Computed values

When Be3Ni (#139) is calculated with DFT-PBEsol, the formation energy from the elements is -0.30 eV/atom.

We ran PET-OMat-S (machine-learned potential) on a Si dopant on an As site (SiAs) in CuAu-ordered GaAlAs2 (1/16 substitution) and found that its substitution energy is 1.39 eV.

We ran PET-OMat-S (machine-learned potential) on SnGe(10-10) surface (#194) (17.8 Å thick) and found that its specific surface energy is 0.37 J/m^2.

When HfZr(11-20) surface (#187) (4.8 Å thick) is calculated with WC, the D(E) averaged from about 0.2 eV below to about 0.2 eV above E_F is 1.254 states/eV per atom.

When Al3As2Sb (#44) is calculated with DFT-PBE, the volume per atom is 25.6 Å³ per atom.

When In2AlN3(100) surface (#36) (10.3 Å thick) is calculated with DFT (LDA), the conduction band minimum below the vacuum level is 4.55 eV.

When a neutral native Te interstitial (Te_{i}) in BiSbSeTe2 (#1) (vs. pure elements, 30 atoms/cell) is calculated with r2SCAN+rVV10 (remark: doubtful: it includes the strain energy of another functional's geometry), the formation enthalpy is 1.78 eV.

We ran DFT-PBEsol on the (001) surface of Al2Si2O7 (C2/c) (8.8 Å film) and found that its ionization energy is 6.95 eV.

When In2AlGaO6 (#146) is calculated with DFT-PBEsol, the directionally averaged hole effective mass (harmonic mean) is 1.605 m_0, the Hill-averaged shear modulus G_H is 86.64 GPa, the VRH-averaged elastic modulus E is 223.7 GPa, the maximum zone-centre phonon frequency ω_max of the modelled cell is 652.4 1/cm, the E_mix (ref. InGaO3 and InAlO3, both R3c) is 3.814 meV atom⁻¹ and the ν (Hill average) is 0.291.

When the (100) surface of CsCNS (Pnma) (7.9 Å film) is calculated with rev-vdW-DF2, the calculated bandgap is 3.72 eV.

When Fe2Pt3PdNi2 (#65) is calculated with AM05, the D(E) averaged from about 0.4 eV below to about 0.4 eV above E_F is 0.993 states/eV per atom, the spin polarization near the Fermi level is -49.12 % and the highest spin moment of any atom is 3.181 μB.

We ran DFT-PBEsol on a P dopant on a Se site (PSe) (6-fold site) in Ba2Bi2O2Se3 (#12) (1/9 substitution) (remark: doubtful) and found that its net magnetic moment of the simulation cell (spin only) is 0.355 μB and its highest spin moment of any atom is 0.070 μB.